HSE run on ordered ScTe0.5Se1.5 (P1, #1), -1.5% isotropic strain within the (010) plane finished: computed minimum direct band gap = 1.168 eV
B3LYP run on AlSiP (P3m1), -4.5% biaxial strain in the (0001) plane finished: computed minimum direct band gap = 3.414 eV
DFT-LDA run on half-Heusler ScPtSn finished: DOS within ~0.2 eV of E_F = 0.902 states/eV per atom, mean Fermi speed = 3.468 10⁵ m/s
GGA-PBEsol run on 33R-SiC (R3m, #160), -0.5% isotropic strain within the (11-20) plane finished: a-axis lattice constant = 3.069 angstrom, c lattice constant = 82.68 angstrom, density ρ = 3.248 g cm⁻³, avg. NN distance r_NN = 1.878 angstrom, shortest center-to-vertex distance in the C coordination polyhedron = 1.877 angstrom, d_max from C to its first coordination shell = 1.886 angstrom; vs experiment: unstrained SiC (33R, R3m): a = 3.08, c = 83.1 Å; unstrained SiC (phase not stated): density = 3.17 g/cm³ (293 K)
rVV10 run on Sb3AsO4F4 (P1) finished: K_0 = 17 GPa
DD-r²SCANH+SOC run on Sr2La2O2S3 (C2/m, #12) finished: computed bandgap = 4.04 eV
HSE run on ordered RhCd0.5Zn1.5 (Cmmm, #65) finished: volume per atom = 14.6 Å³/atom
vdW-DF3-opt1 run on ordered Ba0.5Sr0.5Ge2As2 (P2/m, #10) finished: K_0 = 51 GPa
GGA-PBEsol run on In4GaAs3Sb2 (R3m), +1.5% biaxial strain in the (11-20) plane, other dimensions held (remark: without LO-TO splitting) finished: highest Γ-point phonon frequency = 209 1/cm
r²SCAN run on CdGa2O4 (P-42m, #111), (001) plane strained biaxially by +2.4%, remaining dimensions unchanged finished: avg. NN distance r_NN = 1.921 angstrom, shortest center-to-vertex distance in the O coordination polyhedron = 1.871 angstrom, d_max from O to its first coordination shell = 1.871 angstrom
r²SCAN-L run on Ca3VO4 (Cmmm, #65) (remark: not the ground state; doubtful) finished: electron band mass = 0.62 m_e
r²SCAN+rVV10 run on AgCuBi (F-43m, #216) finished: DOS within ~0.4 eV of E_F = 0.355 states/eV per atom
HSE run on ZrWGeS6 (P3m1, #156) finished: DOS within ~0.2 eV of E_F = 0.136 states/eV per atom
PET-OMat-S (machine-learned potential) run on TiRu5Si4 (P4/mmm, #123) finished: K_0 = 236 GPa
r²SCAN run on KNa2As (Fm-3m, #225) finished: formation energy from the elements = -0.52 eV atom⁻¹
r²SCAN run on AgHg2AlS4 (I-42m, #121) (remark: without LO-TO splitting) finished: highest Γ-point phonon frequency = 423 1/cm
HSE run on NaFeO3 (R-3c, #167) (remark: not the ground state) finished: K_0 = 162 GPa
r²SCAN run on Ge finished: lattice thermal conductivity (κ_xx + κ_yy + κ_zz)/3 at room temperature = 61.31 W/mK, mean phonon thermal conductivity κ_ph at room temperature, excluding phonon-isotope scattering = 69.53 W/mK; vs experiment: thermal conductivity = 0.599 W/(cm K) (300 K, high-purity)
mBEEF run on ordered Sn0.5Ge0.25Si0.25 (P3m1, #156), +1.5% isotropic strain within the (11-20) plane finished: DOS within ~0.2 eV of E_F = 0.204 states/eV per atom, mean Fermi speed = 4.277 10⁵ m/s, total energy per atom referenced to zero strain = 4.004 meV/atom, average in-plane stress (tensile positive) = 1.721 GPa
GGA-PBEsol run on ordered Mg0.5Cd0.5S0.75Se0.25 (P3m1, #156) finished: K_0 = 56 GPa
PBE0 run on Pb2AlNbO6 (P4/mmm, #123) finished: computed bandgap = 2.49 eV
HSE run on SnAg4In3 (P-6m2) (remark: doubtful) finished: DOS within ~0.2 eV of E_F = 0.341 states/eV per atom
HSE run on BaSrHf3S8 (Cm, #8) finished: computed minimum direct band gap = 2.743 eV
GGA-PBEsol run on PbZnSnS3 (P3m1, #156) (remark: doubtful: the cell is unstable against strain in DFT) finished: stiffness matrix element C11 = 4.83 GPa, stiffness matrix element C12 = 111.2 GPa, stiffness matrix element C13 = 20.94 GPa, stiffness matrix element C33 = 27.49 GPa, stiffness matrix element C44 = -61.25 GPa